Simulation summary

rev-vdW-DF2 run on *CH3C(O)CHC(CH2)O → *CH2C(O)CHC(CH2)O + *H over Ru(10-15) finished: d(C–H) at the transition state for the bond being cleaved = 1.43 Å, imaginary frequency of the transition state (magnitude, rigid slab) = 851 cm^-1, net adsorbate charge at the transition state from Bader analysis = -1.10 e, ΔZPE‡ (forward) = -0.13 eV